DFT results

With PBEsol, we obtain for MnV$_2$Te$_4$ [No. 8] (remark: doubtful: a reported test of magnetic order or of stability may not show what is said of it) a total magnetic moment per atom of 0.45 Bohr magnetons per atom.
With PBEsol, we obtain for Y$_2$MnZrS$_6$ [No. 146] (spins 120° spiral) a total magnetic moment per atom of 0.00 Bohr magnetons per atom.
With r²SCAN, we obtain for Mn$_3$AsCl$_2$Br [No. 6] (-1.5% biaxial strain in the (010) plane, other dimensions held) a total magnetic moment per atom of 2.11 Bohr magnetons per atom.
Calculations on TiCr2AlC2 [P63/mmc] (+1.12% shear strain between [11-20] and [0001]) with HSE06 yield a total magnetic moment per atom of 0.73 Bohr magnetons per atom.